Relaxed structures from a DFT study of interstitial Cu at the Al core of the perfect 60° dislocation in AlAs (F-43m)

They can include metastable forms and reference structures, such as a clean host or a free molecule. Learned potentials proposed many of the starting structures, and made any amorphous part.

The defect in the dipole's cell (Al288As288Cu, charge -1), relaxed in r2SCAN:
577
Lattice="18.933 -19.7561 -0.9002 22.6942 19.7561 0.4501 0 0 16.0645" pbc="T T T"
As 24.797 -0.435 -0.252
As 23.017 -3.707 -0.013
Al 18.326 -2.873 -0.026
Al 25.327 -2.863 -0.003
As 20.878 -6.99 0.148
Al 23.187 -6.168 0.121
As 16.085 -3.748 0.069
As 30.362 -3.402 0.15
As 20.672 -16.867 0.205
Al 23.043 -16.033 0.204
As 23.205 -13.563 0.229
Al 25.565 -12.767 0.24
As 25.62 -10.274 0.214
Al 20.938 -9.452 0.213
Al 27.963 -9.432 0.248
As 27.971 -6.911 0.179
Al 16.26 -6.192 0.22
Al 30.311 -5.978 0.237
Al 16.155 -16.042 0.268
As 16.292 -13.589 0.329
Al 18.595 -12.743 0.264
As 18.632 -10.286 0.264
Al 14.059 -9.495 0.392
As 14.003 -7.066 0.398
Al 11.623 -3.011 0.426
Al 32.928 -2.8 0.402
As 11.118 -0.63 0.354
Cu 31.461 0.192 0.412
As 11.773 -10.314 0.521
Al 9.457 -6.376 0.628
As 33.81 -0.453 0.612
As 40.517 -0.438 0.582
Al 36.134 0.467 0.6
As 7.137 -7.057 0.737
As 9.448 -3.992 0.755
As 36.54 2.886 0.785
Al 5.165 -2.837 0.888
Al 34.468 7.027 0.914
Al 1.246 0.451 1.041
Al 32.125 3.902 1.003
As 32.156 6.315 1.027
As 5.747 -0.423 1.08
Al 8.187 0.342 1.08
As 8.854 2.761 1.131
Al 29.837 10.286 1.119
Al 11.358 3.466 1.249
As 11.329 6.015 1.23
Al 27.559 7.111 1.213
As 13.671 9.458 1.24
As 27.527 9.531 1.218
As 29.857 3.161 1.286
As 25.318 6.182 1.325
Al 13.661 6.938 1.3
As 20.679 9.45 1.335
Al 16.021 10.272 1.305
Al 22.987 10.294 1.312
As 16.091 12.755 1.294
As 23.044 12.754 1.332
Al 18.449 13.566 1.341
Al 25.349 13.618 1.295
As 16.247 2.846 1.431
Al 25.469 3.728 1.414
As 18.408 6.154 1.375
Al 20.719 6.985 1.374
As 18.665 16.031 1.388
As 25.534 16.073 1.37
Al 21.042 16.887 1.404
As 14.412 -0.524 1.526
As 23.212 2.863 1.485
Al 18.558 3.687 1.466
Al 16.655 0.393 1.633
As 21.337 -0.44 1.719
Al 23.599 0.422 1.718
As 28.152 -0.394 1.785
As 19.511 -3.715 2.004
As 26.61 -3.659 2.045
Al 21.791 -2.877 1.966
As 24.395 -6.979 2.143
Al 19.698 -6.17 2.149
Al 14.914 -2.913 2.058
Al 28.95 -2.733 2.089
Al 19.56 -16.031 2.224
Al 22.054 -12.738 2.239
As 22.104 -10.271 2.223
Al 24.434 -9.453 2.213
As 17.416 -7.016 2.227
Al 26.72 -6.131 2.167
As 17.235 -16.898 2.261
As 19.727 -13.571 2.264
As 29.121 -10.319 2.273
Al 17.482 -9.467 2.278
As 31.478 -6.884 2.27
Al 30.115 0.911 2.272
Al 15.174 -12.755 2.351
As 15.196 -10.314 2.384
Al 12.86 -6.265 2.423
Al 33.867 -6.151 2.396
As 12.737 -3.847 2.416
As 34.049 -3.68 2.427
Al 10.625 -9.532 2.549
Al 36.483 -2.868 2.498
As 10.601 -7.129 2.611
As 37.123 -0.457 2.598
Al 39.466 0.421 2.607
Al 32.668 0.608 2.63
Al 6.049 -6.212 2.769
Al 8.445 -3.103 2.8
Al 35.473 3.752 2.819
As 6.132 -3.777 2.874
As 35.574 6.186 2.896
As 33.182 2.999 2.957
As 9.015 -0.73 3.104
As 2.307 -0.404 3.052
Al 4.685 0.446 3.087
As 5.245 2.878 3.111
Al 7.678 3.633 3.137
Al 31.007 7.114 3.051
As 30.992 9.525 3.105
As 7.787 6.126 3.155
As 28.689 6.423 3.229
Al 10.16 6.91 3.22
Al 12.506 10.34 3.229
Al 26.405 10.328 3.25
As 12.663 2.735 3.289
Al 28.736 4.028 3.253
As 14.883 6.133 3.329
Al 24.174 7.011 3.337
As 17.193 9.446 3.324
As 24.122 9.464 3.314
Al 19.524 10.272 3.343
As 26.436 12.767 3.289
Al 21.922 13.583 3.35
Al 13.131 0.269 3.435
As 26.607 2.897 3.423
Al 14.99 3.645 3.402
As 21.887 6.162 3.387
Al 17.216 6.968 3.371
As 19.592 12.74 3.35
As 22.132 16.044 3.408
Al 24.471 16.922 3.394
As 19.764 2.862 3.498
Al 22.047 3.703 3.481
As 17.877 -0.439 3.687
Al 20.147 0.414 3.696
Al 26.988 0.448 3.745
As 24.748 -0.431 3.774
As 23.013 -3.709 4.002
Al 18.326 -2.872 3.991
Al 25.319 -2.852 4.008
Al 23.184 -6.169 4.137
As 16.086 -3.746 4.086
As 20.671 -16.869 4.226
Al 23.042 -16.034 4.223
As 23.205 -13.564 4.247
As 25.62 -10.274 4.23
Al 20.934 -9.455 4.229
As 20.876 -6.993 4.164
As 27.972 -6.911 4.194
Al 16.262 -6.19 4.236
Al 30.308 -5.969 4.249
As 30.363 -3.406 4.152
Al 16.127 -16.055 4.276
As 16.284 -13.6 4.343
Al 25.565 -12.767 4.257
Al 18.587 -12.749 4.278
As 18.628 -10.291 4.28
Al 27.962 -9.43 4.264
Al 14.064 -9.49 4.406
As 14.006 -7.062 4.414
Al 11.623 -3.009 4.443
Al 32.926 -2.768 4.422
As 11.118 -0.629 4.371
As 11.778 -10.302 4.534
Al 9.458 -6.375 4.645
As 33.702 -0.412 4.578
As 40.504 -0.438 4.623
Al 36.038 0.41 4.598
As 7.138 -7.056 4.756
As 9.449 -3.99 4.772
As 36.521 2.843 4.791
Al 5.166 -2.838 4.906
Al 34.476 7.041 4.921
Al 32.132 3.955 4.988
As 32.162 6.358 5.028
As 5.751 -0.424 5.098
Al 8.19 0.342 5.097
Al 1.237 0.45 5.069
Al 30.343 0.871 5.074
As 8.855 2.761 5.148
Al 29.839 10.287 5.139
As 29.854 3.249 5.217
As 11.33 6.015 5.246
Al 11.358 3.467 5.265
As 25.316 6.193 5.348
Al 13.661 6.939 5.316
Al 27.556 7.127 5.267
As 13.671 9.46 5.256
As 27.526 9.544 5.259
Al 16.02 10.276 5.323
Al 22.99 10.292 5.331
As 16.089 12.761 5.317
Al 25.351 13.614 5.316
As 16.248 2.846 5.449
Al 25.458 3.741 5.409
As 18.411 6.154 5.393
Al 20.722 6.985 5.391
As 20.681 9.449 5.353
As 23.046 12.752 5.35
Al 18.447 13.57 5.36
As 18.657 16.036 5.411
As 25.536 16.069 5.389
Al 21.035 16.887 5.425
As 14.412 -0.524 5.543
As 23.209 2.865 5.508
Al 18.561 3.687 5.485
As 28.298 -0.31 5.734
Al 16.656 0.393 5.651
As 21.337 -0.437 5.75
Al 23.598 0.424 5.751
As 19.512 -3.714 6.022
Al 21.793 -2.874 5.982
As 26.619 -3.638 6.05
Al 14.914 -2.913 6.075
Al 28.951 -2.695 6.071
Al 19.547 -16.033 6.238
As 22.104 -10.269 6.238
Al 24.435 -9.448 6.228
As 17.418 -7.014 6.244
As 24.401 -6.971 6.158
Al 19.699 -6.169 6.165
Al 26.727 -6.116 6.178
As 17.216 -16.901 6.273
As 19.721 -13.572 6.279
Al 22.05 -12.738 6.254
As 29.122 -10.318 6.288
Al 17.483 -9.465 6.294
As 31.477 -6.881 6.282
Al 15.176 -12.751 6.363
As 15.198 -10.31 6.399
Al 12.859 -6.267 6.439
Al 33.861 -6.134 6.416
As 12.736 -3.848 6.432
As 34.031 -3.659 6.456
Al 36.464 -2.865 6.519
Al 32.506 0.672 6.48
Al 10.625 -9.537 6.564
As 10.6 -7.133 6.627
As 37.044 -0.446 6.63
Al 39.411 0.421 6.632
Al 6.05 -6.214 6.788
Al 8.446 -3.103 6.818
Al 35.471 3.762 6.81
As 6.133 -3.779 6.891
As 33.19 3.016 6.93
As 35.579 6.195 6.903
As 9.016 -0.731 7.121
As 2.311 -0.407 7.07
Al 4.687 0.445 7.104
As 5.246 2.877 7.128
Al 31.016 7.102 7.067
As 30.992 9.514 7.125
Al 7.678 3.633 7.153
Al 28.756 3.936 7.244
As 7.787 6.126 7.171
Al 10.16 6.91 7.236
Al 12.505 10.344 7.244
As 12.662 2.734 7.305
As 14.882 6.133 7.345
As 28.716 6.348 7.252
As 17.192 9.446 7.34
As 24.123 9.464 7.336
Al 26.405 10.33 7.285
As 26.436 12.767 7.315
As 26.592 2.923 7.435
Al 14.989 3.646 7.418
As 21.887 6.164 7.408
Al 17.215 6.968 7.387
Al 24.174 7.01 7.36
Al 19.523 10.272 7.359
As 19.592 12.739 7.366
Al 21.922 13.581 7.366
As 22.133 16.041 7.424
Al 24.471 16.921 7.41
Al 13.13 0.268 7.452
As 19.768 2.862 7.519
Al 22.052 3.706 7.502
As 17.877 -0.439 7.707
Al 20.147 0.414 7.72
Al 27.093 0.517 7.69
As 24.85 -0.413 7.776
As 23.025 -3.697 8.017
Al 18.327 -2.872 8.008
Al 25.335 -2.848 8.017
As 16.086 -3.747 8.102
As 20.665 -16.868 8.238
Al 23.039 -16.033 8.236
As 25.619 -10.274 8.245
Al 20.936 -9.451 8.244
As 20.882 -6.988 8.18
As 27.97 -6.912 8.206
Al 23.191 -6.161 8.151
As 30.344 -3.411 8.156
Al 16.115 -16.057 8.288
As 23.203 -13.563 8.261
Al 25.563 -12.767 8.272
Al 18.584 -12.749 8.293
As 18.63 -10.289 8.296
Al 27.961 -9.431 8.278
Al 16.261 -6.191 8.252
Al 30.304 -5.971 8.259
As 16.281 -13.6 8.357
Al 14.062 -9.494 8.421
As 14.005 -7.065 8.43
Al 32.878 -2.734 8.436
As 11.118 -0.631 8.388
As 11.775 -10.312 8.55
Al 11.622 -3.012 8.459
As 33.483 -0.316 8.549
As 40.495 -0.439 8.625
Al 35.905 0.436 8.603
Al 9.457 -6.378 8.661
As 7.138 -7.063 8.774
As 9.448 -3.994 8.788
As 36.501 2.85 8.797
Al 5.167 -2.839 8.923
Al 34.477 7.03 8.932
Al 32.176 3.919 8.977
As 32.163 6.327 9.046
As 5.754 -0.425 9.115
Al 8.192 0.341 9.114
Al 1.23 0.451 9.078
As 8.856 2.761 9.165
As 29.905 3.147 9.215
Al 29.84 10.279 9.157
Al 11.358 3.467 9.281
As 11.329 6.015 9.262
Al 13.66 6.939 9.331
Al 27.582 7.082 9.283
As 13.67 9.46 9.27
As 27.537 9.508 9.277
Al 16.019 10.277 9.338
Al 22.986 10.292 9.348
As 16.088 12.762 9.328
Al 25.349 13.618 9.335
Al 25.469 3.743 9.445
As 18.408 6.154 9.409
As 25.325 6.191 9.369
Al 20.718 6.986 9.409
As 20.678 9.45 9.37
As 23.045 12.752 9.367
Al 18.447 13.569 9.374
As 18.656 16.033 9.423
As 25.536 16.071 9.406
Al 21.033 16.885 9.438
As 16.246 2.846 9.465
As 23.222 2.862 9.527
Al 18.558 3.687 9.501
As 14.41 -0.526 9.56
Al 16.652 0.392 9.668
Al 23.645 0.424 9.749
As 21.372 -0.432 9.758
As 28.251 -0.365 9.779
As 19.518 -3.709 10.037
Al 21.8 -2.872 9.998
Al 30.239 0.917 10.035
As 26.62 -3.649 10.07
Al 14.912 -2.915 10.091
Al 28.967 -2.753 10.109
Al 24.435 -9.449 10.244
As 24.4 -6.972 10.174
Al 19.702 -6.165 10.18
Al 26.728 -6.126 10.193
As 17.211 -16.9 10.282
Al 19.545 -16.032 10.25
As 19.721 -13.572 10.294
Al 22.05 -12.738 10.269
As 22.104 -10.269 10.254
As 29.122 -10.317 10.303
Al 17.486 -9.461 10.309
As 17.421 -7.011 10.259
As 31.477 -6.88 10.294
Al 15.183 -12.745 10.38
As 15.2 -10.306 10.415
Al 33.861 -6.129 10.422
As 12.736 -3.851 10.448
As 34.029 -3.646 10.446
Al 12.858 -6.27 10.454
Al 36.466 -2.864 10.529
Al 10.624 -9.543 10.58
As 10.599 -7.139 10.643
As 37.017 -0.436 10.597
Al 39.399 0.425 10.624
Al 32.653 0.688 10.671
Al 6.05 -6.217 10.804
Al 8.445 -3.105 10.834
Al 35.505 3.778 10.83
As 6.133 -3.781 10.907
As 35.584 6.206 10.923
As 33.219 3.051 10.969
As 9.015 -0.732 11.137
As 2.311 -0.404 11.078
Al 4.687 0.447 11.116
As 5.245 2.878 11.142
Al 31.028 7.086 11.086
As 30.993 9.499 11.141
Al 7.678 3.634 11.168
As 7.787 6.127 11.186
As 12.661 2.733 11.321
Al 28.818 3.864 11.298
As 28.743 6.285 11.274
Al 10.16 6.911 11.251
Al 12.506 10.344 11.259
Al 26.407 10.322 11.29
As 26.437 12.761 11.326
Al 14.988 3.646 11.434
As 14.88 6.133 11.361
As 21.887 6.161 11.421
Al 17.213 6.968 11.402
Al 24.172 7.009 11.376
As 17.191 9.445 11.354
As 24.122 9.463 11.351
Al 19.521 10.272 11.375
As 19.591 12.739 11.381
Al 21.921 13.582 11.381
As 22.134 16.041 11.437
Al 24.47 16.925 11.424
Al 13.128 0.267 11.468
As 19.766 2.861 11.531
As 26.621 2.907 11.462
Al 22.05 3.703 11.515
As 17.882 -0.439 11.716
Al 20.154 0.413 11.723
As 24.842 -0.426 11.808
Al 27.078 0.497 11.77
As 23.024 -3.701 12.035
Al 18.328 -2.872 12.022
Al 25.337 -2.861 12.041
As 16.087 -3.747 12.118
As 20.881 -6.988 12.196
As 27.969 -6.915 12.225
Al 23.191 -6.164 12.169
As 30.35 -3.425 12.193
As 20.665 -16.867 12.25
Al 16.135 -16.051 12.308
Al 23.039 -16.033 12.25
As 23.203 -13.563 12.276
Al 25.563 -12.768 12.288
Al 18.59 -12.746 12.31
As 18.632 -10.287 12.312
As 25.619 -10.275 12.261
Al 20.938 -9.45 12.261
Al 27.962 -9.434 12.295
Al 16.261 -6.191 12.267
Al 30.307 -5.987 12.279
As 16.287 -13.595 12.375
Al 14.061 -9.494 12.438
As 14.004 -7.065 12.446
As 11.117 -0.633 12.404
Al 11.622 -3.014 12.475
Al 32.892 -2.795 12.458
As 11.774 -10.313 12.568
As 33.631 -0.403 12.605
As 40.495 -0.435 12.619
Al 36.018 0.433 12.636
Al 9.457 -6.381 12.677
As 7.137 -7.067 12.788
As 9.448 -3.996 12.804
As 36.521 2.859 12.822
Al 5.166 -2.837 12.936
Al 32.179 3.914 13.023
Al 34.477 7.029 12.954
As 5.752 -0.423 13.128
Al 8.191 0.342 13.129
Al 1.232 0.453 13.084
As 32.162 6.321 13.075
As 8.855 2.762 13.18
Al 29.841 10.273 13.171
As 29.959 3.016 13.298
Al 11.357 3.467 13.297
As 11.329 6.016 13.278
Al 13.66 6.94 13.347
Al 27.581 7.075 13.281
As 13.669 9.461 13.287
As 27.536 9.502 13.279
As 16.088 12.763 13.336
Al 25.347 13.621 13.343
As 18.407 6.153 13.423
As 25.324 6.183 13.38
Al 20.717 6.985 13.422
As 20.677 9.449 13.384
Al 16.019 10.277 13.35
Al 22.985 10.292 13.362
As 23.044 12.753 13.381
Al 18.447 13.571 13.388
As 18.659 16.038 13.432
As 25.536 16.073 13.418
As 16.246 2.845 13.479
As 23.218 2.86 13.536
Al 18.557 3.686 13.514
Al 25.469 3.734 13.465
Al 21.037 16.888 13.45
As 14.411 -0.526 13.574
Al 16.654 0.392 13.679
As 21.352 -0.437 13.769
As 28.31 -0.354 13.83
Al 23.618 0.42 13.766
Al 21.796 -2.875 14.014
As 19.515 -3.712 14.053
As 26.621 -3.649 14.092
Al 14.912 -2.915 14.106
Al 28.966 -2.748 14.145
As 24.401 -6.972 14.192
Al 19.701 -6.166 14.197
Al 26.728 -6.127 14.213
As 17.226 -16.897 14.304
Al 19.556 -16.03 14.269
As 19.725 -13.57 14.311
Al 22.053 -12.737 14.286
As 22.106 -10.269 14.271
As 29.121 -10.319 14.32
Al 17.488 -9.459 14.326
Al 24.436 -9.45 14.261
As 17.42 -7.011 14.275
As 31.478 -6.884 14.317
Al 15.191 -12.739 14.399
As 15.202 -10.301 14.432
Al 33.866 -6.151 14.441
Al 12.857 -6.27 14.471
As 12.736 -3.851 14.465
As 34.048 -3.676 14.464
Al 36.483 -2.87 14.548
Al 30.278 0.871 14.456
Al 10.623 -9.544 14.599
As 37.091 -0.449 14.627
Al 39.449 0.424 14.642
As 10.599 -7.139 14.66
Al 32.945 0.685 14.66
Al 6.049 -6.213 14.816
Al 8.445 -3.103 14.849
As 6.132 -3.778 14.921
Al 35.53 3.797 14.856
As 35.591 6.22 14.945
As 33.243 3.072 15.011
As 2.309 -0.403 15.089
Al 4.686 0.447 15.13
Al 31.019 7.088 15.109
As 9.015 -0.73 15.153
As 5.245 2.878 15.157
Al 7.678 3.633 15.184
As 7.787 6.126 15.202
As 30.991 9.501 15.159
As 12.662 2.734 15.337
Al 28.795 3.885 15.306
As 28.727 6.304 15.275
Al 10.16 6.909 15.268
Al 12.506 10.339 15.278
Al 26.402 10.331 15.29
As 26.435 12.768 15.335
Al 14.988 3.645 15.449
As 14.881 6.133 15.376
As 21.885 6.161 15.434
Al 17.214 6.968 15.417
Al 24.171 7.007 15.388
As 17.191 9.446 15.368
As 24.121 9.462 15.362
Al 19.521 10.272 15.39
As 19.591 12.74 15.395
Al 21.921 13.584 15.395
Al 24.471 16.924 15.439
Al 13.13 0.268 15.483
As 19.764 2.861 15.545
As 26.61 2.889 15.47
Al 22.048 3.703 15.529
As 22.134 16.044 15.451
As 17.875 -0.441 15.731
Al 20.144 0.412 15.738
Al 27.036 0.462 15.781
